Simulation summary

[transition-state theory on rev-vdW-DF2//r2SCAN+rVV10] Si(110), with one H on each top Si atom, etch step (*Si)(*SiH)2Si• + CH2F2(g) → (*Si)(*SiH)2SiF + CH2F(g) (the dangling bond taking F from CH2F2), 1.25 nm² cell (remark: r2SCAN+rVV10 missed its lab check on barriers; semilocal DFT tends to lower or remove radicals' barriers): common logarithm of the rate in s⁻¹ per empty site for crossing the barrier from the gas at 1 Torr and 25 °C = -7.9, common logarithm of the rate in s⁻¹ per empty site for crossing the barrier from the gas at 1 Torr and 250 °C = -3.2, common logarithm of the rate in s⁻¹ per empty site for crossing the barrier from the gas at 1 Torr and 600 °C = -0.5, log₁₀ of the surface reaction rate constant k (s⁻¹) from the adsorbed state at 25 °C = 0.3
[transition-state theory on HSE06-D3(BJ)//r2SCAN+rVV10 with a ωB97M-V cluster correction] H-covered Si₀.₅Ge₀.₅(100) surface (2×1, 1 H on each dimer atom), etch step (*Ge)(*Si)(*SiH)GeH + H2O(g) → (*Si)(*SiH)GeH(OH) + *GeH (H2O breaking the Ge-Ge back bond), Ge bound before reaction to one H (1.54 Å), two Si (2.40 and 2.46 Å) and another Ge (2.44 Å), of which the 2.44 Å bond breaks, 1.22 nm² in-plane cell (remark: r2SCAN+rVV10 missed its lab check on barriers; one random arrangement of the alloy): common logarithm of the rate in s⁻¹ per empty site for crossing the barrier from the gas at 1 Torr and 25 °C = -25.6, common logarithm of the rate in s⁻¹ per empty site for crossing the barrier from the gas at 1 Torr and 250 °C = -13.6, common logarithm of the rate in s⁻¹ per empty site for crossing the barrier from the gas at 1 Torr and 600 °C = -7.1, log₁₀ of the surface reaction rate constant k (s⁻¹) from the adsorbed state at 25 °C = -19.9, log₁₀ of the surface reaction rate constant k (s⁻¹) from the adsorbed state at 250 °C = -6.6